Simulation summary

* BaNiSn3 [I4mm], +2% biaxial strain in the (001) plane: HSE DOS within ~0.2 eV of EF 0.346 states/eV per atom, E_strain 7.494 meV atom⁻¹, direction-averaged in-plane stress σip (positive for tension) 2.138 GPa